DFT results

moschelite (mercury(I) iodide), -0.75% axial strain in the [100] direction; BLYP+D3(BJ); energy relative to the unstrained cell 0.092 meV/atom; uniaxial stress, positive in tension -0.137 GPa
CdHgSSe (No. 156), (0001)-plane biaxial strain: -1%; Stillinger-Weber (force field); energy relative to the unstrained cell 1.830 meV/atom; mean in-plane stress, positive in tension -1.124 GPa
BaSrZr2O6 (Cmcm), +1.6% biaxial strain in the (001) plane, other dimensions held; MACE-MPA-0 (machine-learned potential); energy relative to the unstrained cell 7.925 meV/atom; mean in-plane stress, positive in tension 5.158 GPa
BaCaTi2O6 (barium calcium titanium oxide) (No. 123), (110)-plane biaxial strain: +1.5%; MACE-MPA-0 (machine-learned potential); energy relative to the unstrained cell 6.034 meV/atom; mean in-plane stress, positive in tension 5.048 GPa
Ti3VSi4 (titanium vanadium silicide) (No. 47), -2.4% axial strain in the [100] direction; PET-OMat-S (machine-learned potential); energy relative to the unstrained cell 3.754 meV/atom; uniaxial stress, positive in tension -3.445 GPa
LaBiFe2O6 (R3), -1.6% biaxial strain in the (0001) plane; PET-OMat-S (machine-learned potential); energy relative to the unstrained cell 6.461 meV/atom; mean in-plane stress, positive in tension -5.154 GPa
BST 50/50 (No. 99), (110)-plane biaxial strain: -2%; PET-OMAD-S (machine-learned potential); energy relative to the unstrained cell 9.128 meV/atom; mean in-plane stress, positive in tension -6.291 GPa
RhCo3Si4 (rhodium cobalt silicide) (No. 146), ε_biax = +2.4% in the (0001) plane, all other strains zero; MACE-MPA-0 (machine-learned potential); energy relative to the unstrained cell 19.49 meV/atom; mean in-plane stress, positive in tension 10.45 GPa
SnGeBi2Te5 (No. 8), +2.4% axial strain in the [100] direction; PET-MAD-S 1.6 (machine-learned potential); energy relative to the unstrained cell 2.758 meV/atom; uniaxial stress, positive in tension 1.084 GPa
InGaO3 (indium gallium oxide) (No. 8), (001)-plane biaxial strain: +1.2%; PET-OMat-S+D3(BJ) (machine-learned potential); energy relative to the unstrained cell 2.097 meV/atom; mean in-plane stress, positive in tension 2.127 GPa
tellurium (No. 221), ε_biax = -3.6% in the (001) plane, all other strains zero; PET-OMAD-S (machine-learned potential); energy relative to the unstrained cell 34.43 meV/atom; mean in-plane stress, positive in tension -5.611 GPa
CdHgTe2 (P3m1), +1% uniaxial strain along [11-20]; r²SCAN; energy relative to the unstrained cell 0.412 meV/atom; uniaxial stress, positive in tension 0.370 GPa